First-principles data

compound; symmetry; case; functional; remark; result
Al3Sc (scandium trialuminide); Pm-3m; (100) facet, outer planes as cut: Al2/AlSc/Al2/AlSc at depths of 0.0/2.0/4.1/6.1 Å; optB88-vdW//rev-vdW-DF2; not checked against measurements; work function 4.47 eV
reaction Mo((CH3)3CN)2(N(CH3)2)2* → Mo((CH3)3CN)(N(CH3)2)2* + (CH3)3CN* on Mo/N-terminated β-Mo2N(001); -; -; RPBE//rev-vdW-DF2; the program warned about an electronic state; "activation barrier from the adsorbed reactant 1.10 eV; energy of the transition state relative to the gas-phase reactant 0.24 eV"
Pca2₁ HfO2 with 6.25% Si on the cation sites; -; ε = -3% (biaxial), (001) film, Hf30Si2O64 SQS supercell, uniform P reversal along the tetragonal-mediated path; r²SCAN+rVV10; the tetragonal structure is distorted; "mean travel of the anions relative to the cations 0.563 Å; effective charge of an anion over its travel -2.01 e"
α-cristobalite SiO2(101) with 4.9 single silanols per nm²; -; "reaction Hf-O-H* + Sn(NMe2)4 → Hf-O-Sn(NMe2)3* + HNMe2 (next cycle's ligand exchange; following O-H* + HfCl4 → O-HfCl3* + HCl and then O-HfCl3* + H2O → O-HfCl2(OH)* + HCl and then O-HfCl2(OH)* + H2O → O-HfCl(OH)2* + HCl and then O-HfCl(OH)2* + H2O → O-Hf(OH)3* + HCl; the grafted Hf is bonded to one O and one OH of the surface), 1.63 nm² cell"; r²SCAN+rVV10; -; "zero-point correction to the activation barrier (from the adsorbed state) -0.07 eV; zero-point correction to the transition-state energy (relative to the separated reactants) -0.06 eV; zero-point correction to the adsorption energy before reaction 0.01 eV; zero-point correction to the reaction energy (from the separated reactants to the separated products) 0.01 eV"
a free-standing (210) film of 26 cation layers cut from rock salt (Fm-3m) MgO; -; bare; r²SCAN+rVV10; not checked against measurements; "surface stress along the cell's 4.19 Å edge (positive if tensile) 4.89 N/m; surface stress perpendicular to the cell's 4.19 Å edge (positive if tensile) -1.79 N/m; magnitude of the shear surface stress along the cell's 4.19 Å edge 0.00 N/m"
AlN(10-10), with one OH on each top Al and one H on each top N, after adsorbing 8.6 HCl per nm²; -; removal of one surface atom as AlCl3(g), cell area 0.93 nm²; rev-vdW-DF2//r²SCAN+rVV10; "not checked against measurements; a rebuilt layer, which a real surface needn't reach; an upper bound; the starting surface has a lower form"; removal energy (at the easiest site found, with any ligands taken from the surface) 2.16 eV
gaseous SbHMe2⁺; -; doublet, cation of: hydridodimethylantimony; ωB97X-D3(BJ); -; "Hirshfeld charge on the Sb atom 0.70 e; Hirshfeld charge on the lone H on the central Sb 0.03 e; Hirshfeld charge on each methyl ligand 0.13 e; Hirshfeld spin population on the Sb atom 0.74; Hirshfeld spin population on the lone H on the central Sb 0.05; Hirshfeld spin population on each methyl ligand 0.1"
clean (111) surface of platinum; -; reaction Ru(tmm)(CO)3 → Ru(tmm)(CO)2* + CO* (Ru(tmm)(CO)3 = tricarbonyl(trimethylenemethane)ruthenium), supercell area of 1.07 nm²; RPBE//r²SCAN+rVV10; "r2SCAN+rVV10 missed its lab check on barriers; its electronic state is in doubt"; transition-state energy (relative to the separated reactants) -0.78 eV
atomic C adlayer on W(110); -; A = 1.14 nm²; rev-vdW-DF2; "the surface itself rearranges; lies above a mixture of thinner and denser layers in rev-vdW-DF2"; "work function (8.8 per nm²) 5.02 eV; mean Bader charge per adsorbate (8.8 per nm²) -1.37 e; work function (9.7 per nm²) 5.30 eV; mean Bader charge per adsorbate (9.7 per nm²) -1.34 e"
PtAl; P2_13; freestanding [110]-oriented nanowire, 0.8 nm in diameter,, 24 atoms per unit cell, composition Al12Pt12; PBEsol + non-self-consistent spin-orbit coupling on rescaled r²SCAN geometries; -; density of states at the Fermi level 0.519 states/(eV atom)
parallel-stacked SnSe2 (top)/GaSe (bottom) bilayer in the AbbA BcA configuration; -; atomic planes listed from the bottom, A/B/C for anions, layers strained to share one in-plane unit cell; LDA; not checked against measurements; calculated band gap 0.49 eV
Cl at a Σ = 13 (431)[-111] symmetric tilt GB in face-centred cubic Cu; -; 1 solute atom per 0.98 nm²; RPBE; only its sign in r2SCAN was checked against measurements; Rice-Wang change in the work of separation per solute atom (negative if embrittling) (solute left where the cleavage finds it) -2.71 eV
Al(CH2CHCH2)(C2H5)2* dissociation into Al(CH2CHCH2)(C2H5)* and C2H5* on the Al/Rh-terminated RhAl(110) surface; -; -; harmonic transition-state theory on RPBE//rev-vdW-DF2; a bond is so stretched that an adsorbate may be little more than its pieces; log10 of the backward rate constant in s⁻¹ (300 °C, per site at unit coverages) 8.1
gaseous SiF3(NHtBu)⁺; -; doublet, cation of: (tert-butylamino)trifluorosilane; ωB97X-D3(BJ); -; zero-point energy 4.036 eV
amorphous phosphosilicate with a 1:8 phosphorus-to-silicon atom ratio (represented by Si32P4O74); -; reaction P-O + HF → P-F + H-O of one molecule with one P-O bond, one representative bond, r = 1.57 Å, attacked atom P (neighbors O ×4), leaving atom O (neighbors P ×1, Si ×1, bond angle 132°); r²SCAN+rVV10; "barely checked against measurements; the glass is a bond-switching model; other bonds change too; probably about 0.2 eV too low, to judge by coupled cluster on molecules; the highest of 2 saddles; the H passes by way of another atom; a higher saddle may lie on the way"; "transition-state energy (relative to the free gas and the empty glass) 0.89 eV; activation barrier (from the molecule's lowest state beside the bond) 1.27 eV"
free pair of neutral iron and molybdenum atoms; -; ΔE = E_pair − ΣE_atom, lowest electronic state identified; scalar-relativistic MP2; "not checked against measurements; less sure, as one determinant describes the pair poorly"; "interaction energy (1 Å apart) 93.66 eV; interaction energy (1.1 Å apart) 52.12 eV"
bond scission of adsorbed C2H6 that gives C2H5* and H* on molybdenum (111); -; -; rev-vdW-DF2; -; "C-H distance in the transition state (breaking bond) 1.49 Å; magnitude of the transition state's imaginary frequency (rigid slab) 823 cm-1; net Bader charge on the adsorbate in the transition state -0.29 e; zero-point correction to the forward barrier -0.17 eV"
gaseous TeH(OSiMe3); -; name: hydrido(trimethylsiloxo)tellurium; ωB97X-D3(BJ); -; zero-point energy 3.335 eV
pristine rhodium (111) substrate; -; C atom (bonded to 3 H and Al) of intact adsorbed AlMe2Cl, adsorbate coverage of 1.01 per nm²; r²SCAN ΔSCF on r²SCAN+rVV10 geometries; "its lab check passed, but had no case like this; partly dissociated, with a bond stretched by over 18%; at best metastable, as a reacted form is lower"; core-level C 1s binding energy (from the Fermi level, calibrated to one measured line) 282.99 eV
electron-impact fragmentation of CH2ClCH2Cl gas into the cation CH2ClCHCl⁺ and the atomic anion H⁻; -; parent molecule: 1,2-dichloroethane; ωB97M-V//ωB97X-D3(BJ); not checked against measurements; thermochemical threshold energy at 0 K 11.44 eV
cation-deficient wurtzite AlN with 6.25% of cation sites vacant to compensate Hf on 18.8% of cation sites; -; stress-free, single Al36Hf9N48 special quasirandom structure, collective polarization reversal through the hexagonal-BN-like intermediate; r²SCAN+rVV10; -; "volume per cation site (at the transition state) 21.26 Å³; c/a ratio (at the transition state) 1.301; calculated band gap (at the transition state) 2.43 eV"
a-HfO2 on a-In3GaZn2O8; -; "Hf atom (bonded to 5 O at 1.93 to 2.11 Å; 4.5 Å from the defect's centre; 1.5 Å into the amorphous HfO2 from the interface) at an O vacancy with added H (charge +1; 0.4 Å into the amorphous HfO2 from the interface) in a stack"; HSE06 ΔSCF; "atoms' shifts narrowly missed their lab check; one small model of the interface; atoms move off their sites; the passivant doesn't stay bonded at the defect; the frozen core made Hf's shifts 21% too large in test molecules"; core-level Hf 4f binding-energy shift (relative to the same atom without the defect) 0.29 eV
amorphous In-Ga-Zn oxide (In:Ga:Zn = 1:2:1); -; O atom (bonded to 2 In and 1 Ga at 1.82 to 2.16 Å), defect-free, quenched sample 1; r²SCAN with semicore states; "such values missed their lab check; a learned potential made the glass"; quadrupole coupling C_Q of ¹⁷O 4.65 MHz
8-formula-unit SrTiO3 perovskite supercell with 4 Ca substituted for Sr; -; one quasi-random cell, (001) film clamped to the lattice of SrVO3, space group Pm, pseudocubic axes a ≤ b; PBEsol on r²SCAN+rVV10 geometries; "not checked against measurements; for one orientation of the dopants"; "mean Born effective charge of Sr along a 2.52 e; mean Born effective charge of Sr along b 2.48 e; mean Born effective charge of Sr along c 2.59 e; mean Born effective charge of Ca along a 2.48 e; mean Born effective charge of Ca along b 2.61 e; mean Born effective charge of Ca along c 2.48 e"